Compound; Symmetry; Case; Theory; Remark; Specific surface energy [J/m²]
Cu2HfGa(10-16) surface; P6_3/mmc, hexagonal; -; DFT-r2SCAN; -; 2.06
YWC2(103) surface; Pnma, orthorhombic; -; DFT-r2SCAN; -; 1.98
La(HCO2)3(40-41) surface; R3m, rhombohedral; -; DFT-r2SCAN; -; 0.43
Ba2MnTe3(111) surface; Pnma, orthorhombic; -; r2SCAN+rVV10; -; 0.58
ordered Ge0.5Si0.5S2(112) surface; I-4, tetragonal; -; DFT-r2SCAN; -; 0.61
As4S4(10-1) surface; C2/c, monoclinic; -; DFT-r2SCAN; -; 0.06
Cu2InAlSe4; I-4; (121) surface; r2SCAN+rVV10; may be polar; 0.71
Mn4Fe3Al2(1-10) surface; P-1, triclinic; -; DFT-r2SCAN; -; 1.97
Cu2CdSnTeSe3(10-1) surface; Cm, monoclinic; -; DFT-r2SCAN; -; 0.39
Mo6Ni7(02-21) surface; R-3m, rhombohedral; -; DFT-r2SCAN; -; 2.86
NaMo3Te3(31-40) surface; P6_3/m, hexagonal; -; r2SCAN+rVV10; perhaps lowered by a distortion; 0.32
Li4Ge5O12(001) surface; P-1, triclinic; -; DFT-r2SCAN; -; 0.95